Task: estimate the HSE06 hybrid DFT result for Mg4Se3O (Pm-3m) (remark: doubtful: the cell and its end members may not have kept one structure).
Answer: excess enthalpy over a mechanical mixture of Fm-3m MgO and Fm-3m MgSe 369.6 meV per atom

Q: What does HSE06 hybrid DFT give for Mg4SeO3 (Pm-3m) (remark: doubtful: the cell and its end members may not have kept one structure)?
A: The excess enthalpy over a mechanical mixture of Fm-3m MgO and Fm-3m MgSe is 552.2 meV per atom.